Calculated properties

Calculations on C$_2$BiO$_3$ (space group #12) with r2SCAN+rVV10 yield a lattice constant a of 9.606 Å, a lattice constant b of 7.897 Å, a lattice constant c of 4.302 Å, a density of 5.745 g/cm³, a mean distance to the nearest neighbour of 1.545 Å and a β of the conventional cell of 95.46 °.
With PBEsol, we obtain for tetragonal TlS (space group #140) a lowest optical phonon at the zone centre (negative if imaginary) of 18.19 cm⁻¹.
Calculations on C26H10N4Te4 (space group P-1) with r2SCAN+D3(BJ) yield a density of 2.479 g/cm³, a mean distance to the nearest neighbour of 1.272 Å, a lattice constant a of 7.778 Å, a lattice constant b of 7.931 Å, a lattice constant c of 9.828 Å and a mean distance from the Te site to its 2 nearest neighbours of 2.082 Å.
Calculations on Cu$_4$Hg$_2$SnGeTe$_8$ (space group #38) with HSE06 yield a calculated smallest direct gap of 0.229 eV.